First-principles data

1. amorphous InGaZnO₄ generated with a cooling rate of 270 K/ps, In atom (with a share of the trapped electrons; neighbours O at 2.17, 2.22, 2.28 and 2.42 Å; nearest metal Zn at 2.64 Å; 1.41 Å from the defect) at an O vacancy (charge 0; the missing O was bonded to 2 In and 2 Zn; nearest metals In at 1.4 Å, Zn at 2.0 Å, Zn at 2.0 Å, Zn at 3.3 Å and Ga at 3.3 Å): r2SCAN (remark: not checked against measurements; a learned potential made the glass; the structure isn't a minimum in HSE06; includes a lasting rearrangement of the glass; with the core hole its sign may differ) initial-state contribution to the In 1s binding energy shift from the average over In atoms in the defect-free film 0.38 eV, In 1s BE shift (initial state only, same atom, defective minus pristine) 0.47 eV